Task: estimate the HSE06 ΔSCF on r²SCAN+rVV10 geometries result for a surface Mg atom (bonded to 3 O, and to Cl of the adsorbate; 0.4 Å above the adsorbate-free surface's top heavy atom) beside the adsorbed product of the step TiCl4 → TiCl3* + Cl* on bare MgO(100) surface (surface coverage 0.71 nm⁻²) (remark: its lab check passed, but had no case like this; the product may have lower forms).
Answer: Mg 2p3/2 binding energy shift relative to the substrate peak 0.57 eV